According to PBEsol ΔSCF on r²SCAN+rVV10 geometries, a Cl atom (in ClH2Si; bonded to Si) of reacted SiH2Cl2 (split into ClH2Si (on O) and Cl (on Zn)) on hydroxyl-terminated wurtzite ZnO(0001) with bridging OH at a surface density of 5.6 nm⁻² (coverage 0.92 × 10¹⁴ cm⁻²) (remark: its lab check passed, but had no case like this; the slab has an unscreened polarization field; the slab's own field lowers the top's lines by roughly 0.2 eV against the substrate's; other products may be lower) has a Cl 2p3/2 core-level binding energy (CLBE, from the surface's pre-adsorption vacuum level, aligned to one measured peak) of 203.12 eV.
At the r²SCAN ΔSCF on r²SCAN+rVV10 geometries level, a Cl atom (bonded to Si; one of 2 alike) of intact adsorbed SiH2Cl2 on NH$_{2}$/NH-terminated β-Si$_{3}$N$_{4}$(10$\bar{1}$0) with 4.5 NH$_{2}$ nm⁻² and 4.5 NH nm⁻² (coverage 0.76 × 10¹⁴ cm⁻²) (remark: its lab check passed, but had no case like this) shows a Cl 2p3/2 core-level binding energy (CLBE, from the surface's pre-adsorption vacuum level, aligned to one measured peak) of 202.20 eV.
According to HSE06 ΔSCF on r²SCAN+rVV10 geometries, a Cl atom (bonded to Si; accepting an H bond from O) of intact adsorbed SiCl4 on surface-hydroxylated m-ZrO$_{2}$($\bar{1}$11) (4.5 OH_br/nm²) (coverage 0.75 × 10¹⁴ cm⁻²) (remark: its lab check passed, but had no case like this; partly dissociated, with a bond stretched by over 18%; a bond of the surface opens) has a Cl 2p3/2 core-level binding energy (CLBE, from the surface's pre-adsorption vacuum level, aligned to one measured peak) of 203.30 eV.
According to r²SCAN ΔSCF on r²SCAN+rVV10 geometries, a Cl atom (bonded to W) of intact adsorbed WOCl4 on uncovered (111) face of iridium (coverage 0.98 × 10¹⁴ cm⁻²) (remark: its lab check passed, but had no case like this; partly dissociated, with a bond stretched by over 18%; at best metastable, as a reacted form is lower; a charge-transfer final state, so the main line may lie higher) has a Cl 2p3/2 binding energy (referenced to the Fermi level, calibrated to one measured line) of 198.02 eV.
At the PBEsol ΔSCF on r²SCAN+rVV10 geometries level, a Cl atom (bonded to Nb; Cl-Nb 2.44 Å) of intact adsorbed NbCl5 on clean α-Al$_{2}$O$_{3}$(0001) (coverage 0.73 × 10¹⁴ cm⁻²) (remark: its lab check passed, but had no case like this; at best metastable, as a reacted form is lower; less sure, as electrons probably drifted into a level that the hole pulls down) shows a Cl 2p3/2 core-level binding energy (CLBE, from the surface's pre-adsorption vacuum level, aligned to one measured peak) of 202.92 eV.
At the RPBE ΔSCF on r²SCAN+rVV10 geometries level, a Cl atom (bonded to Mo, and to 3 Co of the surface) of intact adsorbed MoOCl4 on uncovered (0001) face of cobalt (coverage 1.19 × 10¹⁴ cm⁻²) (remark: its lab check passed, but had no case like this; at best metastable, as a reacted form is lower) shows a Cl 2p3/2 binding energy (referenced to the Fermi level, calibrated to one measured line) of 198.83 eV.
According to HSE06 ΔSCF on r²SCAN+rVV10 geometries, a Cl atom (bonded to 2 Ga of the surface) of reacted HfCl4 (split into Cl3Hf (on Ga and O) and Cl (on Ga)) on bare β-Ga2O3(010) (coverage 0.73 per nm²) (remark: its lab check passed, but had no case like this; the surface is metastable, as it has a lower form; other products may be lower) has a Cl 2p3/2 core-level binding energy (CLBE, from the surface's pre-adsorption vacuum level, aligned to one measured peak) of 205.68 eV.
According to r²SCAN ΔSCF on r²SCAN+rVV10 geometries, a Cl atom (bonded to Hf, and to Si of the surface) of intact adsorbed HfCl4 on adsorbate-free Si(111) (2×2) surface with adatoms and rest atoms (coverage 0.65 × 10¹⁴ cm⁻²) (remark: its lab check passed, but had no case like this; the real surface's full reconstruction is left out; partly dissociated, with a bond stretched by over 18%; at best metastable, as a reacted form is lower) has a Cl 2p3/2 core-level binding energy (CLBE, from the surface's pre-adsorption vacuum level, aligned to one measured peak) of 204.15 eV.
At the PBEsol ΔSCF on r²SCAN+rVV10 geometries level, a Cl atom (in BCl2; bonded to B; accepting 2 H bonds from N; one of 2 alike) of the adsorbed product of the step N-H* + BCl3 → N-BCl2* + HCl on TiN(111) with a complete NH monolayer at the would-be N positions (coverage 1.08 × 10¹⁴ cm⁻²) (remark: its lab check passed, but had no case like this; an idealized termination; the product may have lower forms; the hole is probably overscreened in this small cell) shows a Cl 2p3/2 binding energy (referenced to the Fermi level, calibrated to one measured line) of 200.17 eV.
At the HSE06 ΔSCF on r²SCAN+rVV10 geometries level, a Cl atom (in Cl3Si; bonded to Si; one of 6 alike) of the adsorbed product of the step Si2Cl6 → SiCl3* + SiCl3* (SiCl3 = trichlorosilyl) on p(2×2) asymmetric-dimer reconstruction of clean Ge(100) (coverage 0.78 × 10¹⁴ cm⁻²) (remark: its lab check passed, but had no case like this; the product may have lower forms) shows a Cl 2p3/2 core-level binding energy (CLBE, from the surface's pre-adsorption vacuum level, aligned to one measured peak) of 204.27 eV.
According to RPBE ΔSCF on r²SCAN+rVV10 geometries, a Cl atom (bonded to 3 Mo of the surface; one of 2 alike) of reacted AlMeCl2 (split into CH3Al (on Mo) and 2 × Cl (on Mo)) on bare Mo(110) (coverage 0.89 per nm²) (remark: its lab check passed, but had no case like this; other products may be lower) has a Cl 2p3/2 binding energy (referenced to the Fermi level, calibrated to one measured line) of 199.50 eV.
According to r²SCAN ΔSCF on r²SCAN+rVV10 geometries, a Cl atom (in ClMoO2; bonded to Mo) of the adsorbed product of the step MoO2Cl2 → MoO2Cl* + Cl* on bare InAs(110) surface (coverage 0.64 × 10¹⁴ cm⁻²) (remark: its lab check passed, but had no case like this; the product may have lower forms; less sure, as electrons probably drifted into a level that the hole pulls down) has a Cl 2p3/2 core-level binding energy (CLBE, from the surface's pre-adsorption vacuum level, aligned to one measured peak) of 204.15 eV.